DFT-LDA run on Np2Pt2In (P4/mbm), (100) surface, 7.6 Å film (remark: not the ground state) finished: electronic DOS in a window of about ±0.2 eV centered on the Fermi energy = 3.590 states/eV per atom, near-EF spin polarization = 82.51 %, largest single-site spin moment (m_max) = 3.672 Bohr magnetons
HSE run on AlCCrTi (#187), (112̄0) slab, film thickness 7.3 Å finished: magnetic moment per atom = 0.59 μB per atom
GGA-PBEsol run on L12 Co₃V, silver replacing cobalt (Ag_Co), 1 out of 24 finished: substitution energy E_sub = 1.98 eV
DFT-LDA run on BaCuPdSb₂ (#129) finished: electronic DOS in a window of about ±0.4 eV centered on the Fermi energy = 0.401 states/eV per atom
HISS run on ScBr2I (C2/m), sheet, 2 layers finished: ionization potential (IP) = 7.89 eV
GGA-PBEsol run on PSc₃Te (#11) finished: theoretical band gap = 0.00 eV
optPBE-vdW run on AlCuNi₂ (#47), (110) slab, film thickness 10.3 Å finished: electronic DOS in a window of about ±0.2 eV centered on the Fermi energy = 0.445 states/eV per atom
r²SCAN run on L21 MnFe₂Si, substitutional yttrium impurity at the manganese site, substituted fraction x = 1/8 finished: electronic DOS in a window of about ±0.4 eV centered on the Fermi energy = 1.009 states/eV per atom, near-EF spin polarization = -14.17 %, net μ_spin per cell = 40.53 Bohr magnetons, largest single-site spin moment (m_max) = 2.721 Bohr magnetons
BEEF-vdW run on ordered AgBr₀.₇₅I₀.₂₅ (#121), neutral iodine vacancy (VI), 32-atom supercell, elemental reference states (remark: doubtful: the cell, or its vacuum, may be too small for this result) finished: E_f = 2.72 eV
r²SCAN run on BPt₂Rh₄Sc₂ (#139), (101) slab, film thickness 4.6 Å finished: E_surf = 2.09 J/m^2
r²SCAN run on C₆MoSi₅ (#156), gallium replacing silicon (GaSi) (site 4 of 5), 1 out of 20 finished: lattice parameter a = 3.101 Å, c = 15.62 Å, average distance from the dopant site to its 4 nearest neighbors = 1.990 Å, relative variation of the volume per atom = 0.806 %
r2SCAN+SOC run on Ta5W4Zn (P4/mmm) (remark: doubtful: it includes the strain energy of another functional's geometry) finished: ΔHf = -0.07 eV per atom
r²SCAN run on CaCo₅ (#191), lanthanum replacing calcium (LaCa), 1 out of 6 (remark: doubtful) finished: net μ_spin per cell = 51.38 Bohr magnetons
r2SCAN+D3(BJ) run on O₂SrTl₂ (#166), lead replacing thallium (PbTl), 1 out of 14 finished: substitution energy E_sub = 0.61 eV
MS-B86bl run on AsMnPd₅ (#123), neutral manganese self-interstitial (Mnᵢ), 28-atom simulation cell finished: electronic DOS in a window of about ±0.4 eV centered on the Fermi energy = 0.288 states/eV per atom, near-EF spin polarization = 32.18 %, net μ_spin per cell = 23.6 Bohr magnetons, largest single-site spin moment (m_max) = 4.212 Bohr magnetons
SCAN run on Cr₂InO₈Sc (#164) (remark: doubtful: it includes the strain energy of another functional's geometry) finished: ΔHf = -2.15 eV per atom
r²SCAN run on Ag₂BaF₈Ir (#10), neutral fluorine vacancy (VF) (2-fold site), 36-atom simulation cell finished: mean radial displacement of the defect's first coordination shell (positive outward) = -0.072 Å, greatest distance moved by any host atom = 1.393 Å
GGA-PBEsol run on nickel(II) orthosilicate (Ni₂SiO₄) (#227), carbon replacing oxygen (CO), 3.12% C substitution (remark: doubtful: the moment doesn't fit the electron count, so bands are partly filled on this k-mesh) finished: net μ_spin per cell = 29.77 Bohr magnetons, largest single-site spin moment (m_max) = 1.582 Bohr magnetons
DFT-LDA run on A15 AuV₃, yttrium replacing gold (Y_Au), 1 out of 8 (remark: doubtful: it includes the strain energy of another functional's geometry) finished: substitution energy E_sub = 2.75 eV
HSE run on Rb4Hg2O (C2/m), (110) surface, 12.4 Å film finished: E_vac − EF = 1.85 eV
r²SCAN run on In₂IrO₆ (#136), (001) slab, film thickness 4.9 Å finished: mean nearest-neighbour (NN) spacing = 1.963 Å, vertical distance between the film's topmost and bottommost nuclei = 2.964 Å, shortest interatomic distance d_min = 1.902 Å
rVV10 run on AsSBr (P21/m), sheet, 2 layers finished: cleavage energy = 0.32 J/m^2
PET-OMat-S (machine-learned potential) run on SrAu2SiTe3Se (P1) finished: mean atomic volume = 32.1 Å^3/atom
GGA-PBEsol run on Ag₂F₇K₃ (#68), neutral fluorine vacancy (VF) (site 2 of 3), 24-atom supercell, elemental reference states finished: E_f = 2.68 eV
HSE run on LaRhP (I41md), (110) surface, 4.3 Å film finished: electronic DOS in a window of about ±0.2 eV centered on the Fermi energy = 0.529 states/eV per atom
vdW-DF3-opt2 run on Pd₄Sb₄Zr₃ (#121), neutral zirconium vacancy (VZr) (site 1 of 2), 33-atom supercell, elemental reference states (remark: doubtful: it includes the strain energy of another functional's geometry) finished: E_f = 3.91 eV
HSE run on CoNbRu₅Ta (#123), platinum replacing cobalt (PtCo), 1 out of 4 finished: substitution energy E_sub = -1.97 eV
AM05 run on AlV₃Zr₂ (#166), silicon replacing aluminum (Si_Al), 1 out of 4 (remark: doubtful: it includes the strain energy of another functional's geometry) finished: substitution energy E_sub = -1.36 eV
GGA-PBEsol run on LaFe2C2 (Fddd) finished: ΔHf = -0.31 eV per atom
MS-B86bl run on rubidium tellurate (Rb₂TeO₄) (#139), neutral hydrogen interstitial (Hᵢ), 35-atom supercell, elemental reference states (remark: doubtful: it includes the strain energy of another functional's geometry) finished: E_f = 0.29 eV
GAM run on silver antimony telluride (AgSbTe₂) (#12), (010) slab, film thickness 6.5 Å finished: E_surf = 0.29 J/m^2
GGA-PBEsol run on AlP₃Si (#62), neutral silicon vacancy (VSi), 40-atom simulation cell finished: theoretical HOMO-LUMO energy gap ΔEHL = 0.000 eV